Calculated properties

With GGA-PBEsol, we obtain for the band of the rock of CH3 bonded to N (mixed with the antisymmetric N-C stretch of CH3 bonded to N; bend of OH bonded to Si; the 3rd highest in wavenumber of 3 such; one mode per cell) at the reacting site before the step O-Mo(NMe2)3* → O-MoH(NMe2)2* + MeN=CH2 (earlier: Mo(NMe2)4 binds at O-H and loses NMe2 as HNMe2) on hydroxylated α-cristobalite SiO2(101) (single silanols, 4.9 OH/nm²) (cell covering 1.6 square nanometres) (remark: not checked against measurements; rough, from few k-points) an infrared intensity (per cell, summed over both in-plane directions) of 5.0 km/mol.

With r²SCAN molecular dynamics, we obtain for the recoil ejection of F from the surface of aminated monoclinic HfO2(001), with 3.8 bridging NH2 and 3.8 bridging OH per nm², then modified (added HF: 5.7 per nm²) (kick along the outward normal to the F atom, which has 1 F-Hf bond to the surface and lies 2.32 Å below the highest atom, 1.06 nm² cell at 0 K, one trajectory after a recoil of 8.616 eV) (remark: the fragment may still share charge with the slab where its flight was stopped) a rise of the F (at 47.23 fs) of 3.58 Å, a rise of the F (at 54.31 fs) of 4.02 Å, a rise of the F (at 63.16 fs) of 4.56 Å, a rise of the F (at 70.66 fs) of 5.00 Å and a rise of the F (at 79.66 fs) of 5.51 Å.

Calculations on the S_O defect near the amorphous HfO2/1L MoS2 interface (within a-HfO2, 1.4 Å beyond interface 2, first shell of 3 Hf) with HSE06+D3(BJ) (remark: one site in one model) yield a net spin moment (charge state 0) of 0.00 μB, a length of the S atom's shortest bond, to Hf (charge state 0) of 2.588 Å and an intrinsic atomic orbital (IAO) charge of the S atom (charge state 0) of -0.69 e.

Calculations on a surface Ir atom (bonded to 9 Ir, and to 2 C of the adsorbate; 0.2 Å above the adsorbate-free surface's top heavy atom; one of 2 alike) beside the adsorbed product of the step Ru(EtCp)2 → Ru(EtCp)* + EtCp* on pristine Ir(111) (coverage = 0.98/nm2) with r²SCAN+rVV10 (remark: the product may have lower forms) yield a shortest bond length Ir-Ir of 2.71 Å, a longest bond length Ir-Ir of 2.87 Å, a shortest bond length Ir-C (to the adsorbate) of 2.19 Å and a longest bond length Ir-C (to the adsorbate) of 2.20 Å.